BiSbGe2O7 in C2 was studied in HSE (remark: doubtful: the cell and its end members may not have kept one structure), where its energy of mixing ΔE_mix (reference states: Bi2Ge2O7 and Sb2Ge2O7, both in space group C2/m) equals -4.090 meV per atom.